Computed values

r2SCAN+rVV10 gives the reaction [C4H12NSi]* + Mo(NtBu)2(NMe2)2 → NMe2* + [C4H12NSi]Mo(NtBu)2(NMe2)* (Mo(NtBu)2(NMe2)2 = bis(tert-butylimido)bis(dimethylamido)molybdenum) at a full inhibitor layer of bis(dimethylamino)dimethylsilane (bound by SiMe2(NMe2)2 → SiC4H12N* + C2H6N*; 1.3 per nm²) on W(110) (clean surface) (A = 1.48 nm² per cell) a net Bader charge of the reacting W atom at the TS of 0.18 e and a net Bader charge of the reacting Mo atom at the TS of 2.21 e.